Gd2Co3Ga9(100) surface (Cmcm, #63) by r²SCAN -> surface energy 1.37 J m⁻²
Be2TeSe (I-42d, #122) by r²SCAN+rVV10 -> formation energy from the elements -0.67 eV per atom
ZrGa2-type TiAl2 by r²SCAN -> r2SCAN electron-phonon resistivity at 300 K in the lowest-resistivity direction 12.19 μΩ·cm
EuMoO4 (I4_1/a, #88) by r²SCAN -> G 39 GPa, Young's modulus (Y) 101 GPa
La3Zn4Ga4 (Immm, #71) by r²SCAN -> atomic volume 21.8 A^3/atom
Fe7Co4Ga (P-1, #2) by r²SCAN+DMFT at 600 K with a fixed double counting, paramagnetic, from the conductivity under 0.5 eV -> ħω_p (DMFT, σ(ω) integrated from 0 to 0.5 eV) 4.88 eV
Ba3In (Pnma, #62) by r²SCAN -> root-mean-square Fermi speed ⟨v_F²⟩^(1/2) 1.53 10⁵ m/s, Drude plasma frequency for E ∥ a 0.56 eV, ħω_p,b 0.56 eV, ωp,c 0.71 eV
Co21B6Sb2 (Fm-3m, #225) by r²SCAN -> net magnetic moment μ 0.86 Bohr magnetons per atom
Sr2P6O17 (P21) by r²SCAN -> net magnetic moment μ 0.00 Bohr magnetons per atom
BiRuO5 (P1, #1) by HSE06 -> calculated minimum direct band gap 1.26 eV, calculated band gap including spin-orbit coupling 1.04 eV
CuGaSiSe4 (I-4, #82) by r²SCAN with the gap of HSE06, with independent particles -> max. principal RI (λ = 1550 nm) 2.68
Ba3IrO5 (Immm) by Meep, on r²SCAN -> extinction ratio of the wire-grid polariser at a wavelength of 193 nm 38.3 dB, TM transmittance of the wire-grid polarizer at 193 nm 21 %
K2As2P (Fmmm, #69) by HSE06 -> calculated minimum direct band gap 1.00 eV, calculated band gap including spin-orbit coupling 0.98 eV
Ta12MoO33 (C2, #5) by r²SCAN, from the elastic constants -> longitudinal elastic wave velocity of the polycrystalline aggregate 6.35 km/s, polycrystalline shear wave velocity vs 3.30 km/s, elastic Debye temperature 446 K
Ag2In2Te3Se (C2, #5) by r²SCAN -> bulk modulus B 43 GPa
Zr4Ga2S (Pbam, #55) by r²SCAN -> ratio of the second-largest to the largest principal plasma energy 0.66, solar-weighted absorptance of a planar surface 48 %, visible light transmittance of a film 200 nm thick 0.00 %, plasmonic FOM (−Re ε/Im ε) at 555 nm 0.00, reflectivity at 555 nm 49 %, polarization-dependent reflectance difference (555 nm) 5 points
Y2BiO2 (I4/mmm, #139) by r²SCAN+rVV10 -> net magnetic moment μ 0.00 Bohr magnetons per atom
ZnTiNb2O8(010) surface (C2/c, #15) by r²SCAN+rVV10 -> surface energy 1.00 J m⁻²
Cr3Pt5 (Cmmm, #65) by r²SCAN -> maximum atomic magnetic moment μ_max 3.09 μB, net magnetization 0.32 T, absolute spin polarisation at the Fermi level 28 %, ferromagnetic stabilization energy relative to the lowest competing magnetic order -231 meV per magnetic atom
VFe3Si2 (C2/m, #12), double counting: fixed, bands: r2scan, kelvin: 600 by r²SCAN+DMFT at 600 K with a fixed double counting -> resistivity change with the assumed scattering rate scaled by 0.1 48 %
MgCd7O8 (P3m1, #156) by Boltzmann equation in r²SCAN -> anisotropy factor κ_lat(max)/κ_lat(min) at T = 300 K from the BTE with the r2SCAN meta-GGA 1.39, smallest eigenvalue of the κL tensor at 300 K (r2SCAN-BTE) 5.71 W/(m K), mean ratio of phonon line width to phonon frequency at 300 K (DFT-BTE, r2SCAN) 1.51 %, BTE-calculated mean phonon thermal conductivity κph at 300 K using the r²SCAN functional 6.45 W/(m K)
CdSbS2Br (C2/m, #12) by AMSET without the carriers' screening of phonons (r²SCAN's bands fitted to HSE06's, with spin-orbit coupling) -> polar optical phonon (POP) fraction of intrinsic hole scattering at 600 K 96 %, thermoelectric power factor (PF) anisotropy ratio, best/worst axis, with hole doping optimized for the best axis (AMSET, T = 600 K) 9.4, peak thermoelectric power factor (PF) for holes along the most favorable axis calculated with AMSET at 600 K 8.8 μW/(cm K²), AMSET electrical conductivity at 600 K for a hole concentration of 10¹⁹ cm⁻³ 3 S/cm, hole mobility at p = 10¹⁹ cm⁻³ and 600 K (AMSET) 2 cm² V⁻¹ s⁻¹
SrZrSi2O7 (P2_1/c, #14) by r²SCAN+rVV10 -> theoretical density 3.95 g/cm³, decomposition energy ΔEd (compound minus competing phases) 16 meV/atom, E_coh 6.80 eV per atom
SrNiAl4 (Pmma, #51) by PBEsol -> phonon contribution to the resistivity at T = 300 K along the best-conducting axis 23.15 μΩ·cm, resistivity anisotropy ρ_max/ρ_min 1.45, ρph(77 K) from Ziman's resistivity formula 3.44 μΩ·cm, temperature coefficient of resistivity (TCR) due to electron-phonon scattering at 300 K 0.380 % per K, electron mean free time in the Drude model at 300 K 17.4 fs, ħω_p (PBEsol) 3.23 eV